Al2Zn3Ba (Cmcm, no. 63) by r²SCAN => elastic modulus c11 103 GPa, elastic modulus c12 35.0 GPa, elastic modulus c13 42.2 GPa, elastic modulus c22 104 GPa, elastic modulus c23 27.9 GPa, elastic modulus c33 91.2 GPa
GaAuCr4C2 (P-6m2, no. 187) by r²SCAN => mean Bader effective charge QB of Cr 1.10 e, mean Bader effective charge QB of Au -0.76 e, mean Bader effective charge QB of Ga -0.47 e, mean Bader effective charge QB of C -1.59 e